{"compound": "the aqueous equilibrium [ScF3(H2O)3] ⇌ [ScF3(OH)(H2O)2]⁻ + H⁺", "method": "ωB97M-V/SMD//B3LYP-D4 with no outer waters and a literature proton hydration energy", "remark": "this method missed its lab check; the method's mean absolute error on like measurements is 4.1 log units", "pKa (25 °C)": 8.7, "ΔG°_rxn(25 °C) [kJ mol⁻¹]": 49.9}
{"compound": "the aqueous equilibrium [As(C4H3O6)(OH)3]⁻ ⇌ [As(C4H2O6)(OH)3]²⁻ + H⁺", "system": "ligand, in any protonation state: L-tartrate", "method": "DLPNO-CCSD(T)/CBS//B3LYP-D4 plus ωB97M-V/SMD solvation with no outer waters and a literature proton hydration energy", "remark": "the same calculation in ωB97M-V/SMD missed its lab check; the method's mean absolute error on like measurements is 4.4 log units", "pKa (25 °C)": 6.3}
{"compound": "the aqueous equilibrium [TiO(H2PO4)2(H2O)3] ⇌ [Ti(H2PO4)2(OH)3(H2O)]⁻ + H⁺", "system": "ligand, in any protonation state: phosphate", "method": "r²SCAN-D4/SMD//B3LYP-D4 with 12 explicit outer waters", "remark": "the same calculation in ωB97M-V/SMD missed its lab check; the method's mean absolute error on like measurements is 2.6 log units", "pKa (25 °C)": -0.8}
{"compound": "aqueous deprotonation reaction [Mg(C4H5O6)(H2O)5]⁺ → [Mg(C4H4O6)(H2O)5] + H⁺", "system": "ligand, in any protonation state: L-tartrate", "method": "PBE0-D3(BJ)/SMD//B3LYP-D4 with 12 explicit outer waters", "remark": "the same calculation in ωB97M-V/SMD missed its lab check; the method's mean absolute error on like measurements is 2.2 log units", "pKa (25 °C)": -1.7}
{"compound": "the aqueous equilibrium [Pt(C2H8N2)(H2O)2]²⁺ ⇌ [Pt(C2H8N2)(OH)(H2O)]⁺ + H⁺", "system": "ligand, in any protonation state: ethylenediamine", "method": "r²SCAN-D4/SMD//B3LYP-D4 with 12 explicit outer waters", "remark": "the same calculation in ωB97M-V/SMD missed its lab check; the method's mean absolute error on like measurements is 2.6 log units", "pKa (25 °C)": 3.2}
{"compound": "reaction [Hf(C6H4O2)2(H2O)3](aq) ⇌ [Hf(C6H4O2)2(OH)(H2O)2]⁻(aq) + H⁺(aq)", "system": "ligand, in any protonation state: catecholate", "method": "ωB97M-V/SMD//B3LYP-D4 with 12 explicit outer waters", "remark": "this method missed its lab check; the method's mean absolute error on like measurements is 1.6 log units", "pKa (25 °C)": 4.9, "ΔG°_rxn(25 °C) [kJ mol⁻¹]": 28.1}
{"compound": "proton dissociation step [Ce(C3H3O4)(H2O)7]^3+ <=> [Ce(C3H3O4)(OH)(H2O)6]^2+ + H^+ in water", "system": "ligand, in any protonation state: malonate", "method": "PBE0-D3(BJ)/SMD//B3LYP-D4 with no outer waters and a literature proton hydration energy", "remark": "the same calculation in ωB97M-V/SMD missed its lab check; the method's mean absolute error on like measurements is 4.1 log units", "pKa (25 °C)": -6.1}
{"compound": "aqueous deprotonation reaction [Ru(C5H7O2)(H2O)4]⁺ → [Ru(C5H7O2)(OH)(H2O)3] + H⁺", "system": "ligand, in any protonation state: acetylacetonate", "method": "ωB97M-V/SMD//B3LYP-D4 with 12 explicit outer waters", "remark": "this method missed its lab check; the method's mean absolute error on like measurements is 1.6 log units", "pKa (25 °C)": 10.0, "ΔG°_rxn(25 °C) [kJ mol⁻¹]": 57.3}